Simulation summary

formula  system  functional  remark  one third of the trace of the optical dielectric tensor
monoclinic P21/c ZrO₂ co-doped with Lu (3.12%) and Nb (3.12%) on the cation sublattice  σ = 0, single SQS configuration, Zr₃₀LuNbO₆₄  HSE06  not checked against measurements  4.53